We ran DFT-r2SCAN on VPdPt6 (P4/mmm) and found that its net moment is 0.00 μB/atom.

When CaSnSe2 (P4/nmm) is calculated with r²SCAN+rVV10, the mean electron mass is 0.14 m_e.

When Dy3Ni6Al2 (Im-3m) is calculated with DFT-r2SCAN, the quadrupole coupling size (Al) is 7.22 MHz and the highest NQR line (Al) is 2.17 MHz.

When Ba2Au2Bi (Immm) is calculated with r²SCAN+rVV10, the volume is 30.8 Å³/atom.

We ran DFT-r2SCAN on NbCuGa (P21/m) and found that its states at the Fermi level per eV per atom of its element (Nb 4d) is 0.75, its states at the Fermi level per eV per atom of its element (Cu 3d) is 0.096, its states at the Fermi level per eV per atom of its element (Ga 4s) is 0.032 and its states at the Fermi level per eV per atom of its element (Ga 4p) is 0.23.

We ran DFT-r2SCAN on La2Ni3Sb4 (P-4m2) and found that its states at the Fermi level per eV per atom of its element (La 5d) is 0.46, its states at the Fermi level per eV per atom of its element (La 4f) is 0.10, its states at the Fermi level per eV per atom of its element (Ni 3d) is 0.48, its states at the Fermi level per eV per atom of its element (Sb 5s) is 0.023 and its states at the Fermi level per eV per atom of its element (Sb 5p) is 0.26.

When C5H5AgO4 (C2/c) is calculated with DFT-HSE06, the calculated band gap is 4.39 eV.

When SrIr2Ga2 (P4/nmm) is calculated with DFT-r2SCAN, the resistivity times mean free path along worst axis is 46.3 ×10⁻¹⁶ Ω m².

When the Mössbauer hyperfine parameters of 99Ru in La6Ru2In (C2/m) is calculated with DFT-r2SCAN, the isomer shift against Ru metal (Ru) is -0.04 mm/s, the quadrupole coupling (Ru) is 1.15 mm/s, the field gradient Vzz (Ru) is 14.8 ×10²¹ V/m² and the field gradient's asymmetry (Ru) is 0.07.

We ran DFT-r2SCAN on CaSi2B2O8 (Pnma) and found that its electron mass (along a) is 0.54 m_e, its electron mass (along b) is 0.56 m_e and its electron mass (along c) is 0.56 m_e.

When RbVF4 (C2/c) is calculated with r²SCAN+U, the other spins edge below the valence band top is 3.58 eV and the other spins edge above the conduction band bottom is 1.22 eV.

When vistepite (Mn4SnH2Si4B2O18) is calculated with r²SCAN+U, the sizes of spin moments (with spin-orbit coupling, Mn) is 4.23 μB.

We ran DFT-r2SCAN on Mn2RuAl (F-43m) and found that its nearest neighbours (Mn–Al) is 2.62 Å, its nearest neighbours (Mn–Mn) is 2.62 Å and its nearest neighbours (Mn–Ru) is 2.62 Å.

When KCm(NH2)4 (C2/c) is calculated with DFT-r2SCAN, the energy of formation is -0.56 eV/atom.

We ran DFT-r2SCAN on Ca2Au2InAl3 (Cm) and found that its states at the Fermi level is 0.29 per eV per atom.

We ran DFT-r2SCAN on Zr3SnC (Cmcm) and found that its bulk modulus is 133 GPa.

We ran DFT-r2SCAN on Lu6IrO12 (R-3) and found that its electron mass (in the ab plane) is 15 m_e and its electron mass (along c) is 27 m_e.

We ran DFT-r2SCAN on HfPd6Zn (P4/mmm) and found that its states at the Fermi level per eV per atom of its element (Hf 5d) is 0.45, its states at the Fermi level per eV per atom of its element (Pd 4d) is 0.57 and its states at the Fermi level per eV per atom of its element (Zn 3d) is 0.014.

We ran r²SCAN+U on Cs2GeVF6 (Fm-3m) and found that its magnetisation is 0.21 T.

We ran DFT-r2SCAN on Ni7InAs2 (I4/mmm) and found that its electrons per atom (filled shells, As 4s) is 1.6, its band centre from the Fermi level (filled shells, As 4s) is -12.86 eV, its electrons per atom (filled shells, As 4p) is 3.9 and its band centre from the Fermi level (filled shells, As 4p) is -5.32 eV.

We ran DFT-r2SCAN on V6AuSb (Pm-3) and found that its reflectance (450 nm) is 57 %, its reflectance (550 nm) is 59 %, its reflectance (633 nm) is 57 % and its reflectance (650 nm) is 57 %.

We ran r²SCAN+U+rVV10 on C4H8MnN2O6 (C2/c) and found that its electrons per atom (filled shells, C 2p) is 2.0, its band centre from the valence band top (filled shells, C 2p) is -7.14 eV, its electrons per atom (filled shells, O 2p) is 4.8 and its band centre from the valence band top (filled shells, O 2p) is -4.39 eV.

We ran DFT-r2SCAN on T-lanthanum copper oxide (I4/mmm) and found that its electron density of states mass is 3.7 m_e, its effective density of conduction states at 300 K is 1.8e+20 per cm³, its distance to the next conduction band of its spin is 2.34 eV, its hole mass is 1.4 m_e, its hole density of states mass is 4.0 m_e and its effective density of valence states at 300 K is 2e+20 per cm³.

We ran DFT-r2SCAN on Yb(BH4)2 (ytterbium(II) borohydride) (P4_2/m) and found that its energy of formation is -0.37 eV/atom.

We ran DFT-r2SCAN on TiCrB4 (P6/mmm) and found that its net moment is 0.33 μB/atom.

When TiRhIrCu (F-43m) is calculated with DFT-r2SCAN, the wavelength (dip in reflectance) is 540 nm and the reflectance (dip in reflectance) is 50 %.

We ran DFT-r2SCAN on Sr2PtCu (P2_1/m) and found that its bulk modulus is 42 GPa.

When MgRh2Ga2 (P4/mbm) is calculated with DFT-r2SCAN, the colour CIELAB (L*) is 78, the colour CIELAB (a*) is -2, the colour CIELAB (b*) is 4 and the colour CIELAB (C*) is 5.

When V4SnC2As (P-6m2) is calculated with DFT-r2SCAN, the bulk modulus is 169 GPa.

When Ca4ZrTi3Si4O20 (P-1) is calculated with DFT-r2SCAN, the hole mass (at 5° from the normal to the bc plane) is 2.0 m_e, the hole mass (at 7° from b) is 5.5 m_e and the hole mass (at 5° from c) is 33 m_e.

When HgVTeO6 (C2/c) is calculated with DFT-r2SCAN, the gap slope with pressure is -14.2 meV/GPa, the calculated gap slope with log volume is 0.69 eV, the calculated least direct gap slope with log volume is 0.75 eV, the log moment slope with log volume is 0.12 and the hydrostatic bulk modulus is 48.4 GPa.

When CaHf2Rh3 (P4/mmm) is calculated with DFT-r2SCAN, the elastic constant (C11) is 211 GPa, the elastic constant (C12) is 93.7 GPa, the elastic constant (C13) is 79.2 GPa, the elastic constant (C33) is 171 GPa, the elastic constant (C44) is 43.5 GPa and the elastic constant (C66) is 54.7 GPa.